We ran DFT (r2SCAN) on CaIn₁₀O₁₆(101̄4) surface [R3m, rhombohedral] and found that its surface energy is 1.23 J/m².

We ran r2SCAN+rVV10 on ZnIn₂GeAs₄(102) surface [I4̄2m, tetragonal] and found that its surface energy is 0.74 J/m².

When Ti3TaC [C2/m] is calculated with DFT (r2SCAN), the magnetic moment is 0.00 μB per atom.

We ran DFT (r2SCAN) on La₂SnO₂ [I4/mmm, tetragonal] and found that its bulk modulus is 57 GPa.